Simulation summary

Q: What does HSE06 give for F$_{O}$ in monoclinic zirconium(IV) oxide in P2$_1$/c (charge 0, spin 1/2, on the O site with 3 Zr at a mean 2.09 Å, about C1 symmetry, nucleus: Zr with 7 O at 2.07 to 2.29 Å, 3.32 Å from the atom with the most spin) (remark: hardly checked against measurements for such a metal; much of the isotropic part may be the PAW potential's error; the isotropic part is numerically unsure by about 3 MHz; the orbital term is left out, and may be large; the isotropic part lacks core polarization)?
A: The principal ⁹¹Zr hyperfine value (smallest in size) is 9.04 MHz, the principal ⁹¹Zr hyperfine value (middle in size) is 13.5 MHz and the principal ⁹¹Zr hyperfine value (largest in size) is 16.1 MHz.